First-principles data

r2SCAN meta-GGA run on LaSi on SiGe(001) finished: interface energy E_int = 0.52 J/m²
r2SCAN+rVV10 run on film of BST50(110) [perovskite (100)] on BaMg2Sb2(0001) finished: work of separation per unit area = 1.31 J/m², shortest interatomic distance across the interface = 2.04 angstrom, interface dipole = -0.26 eV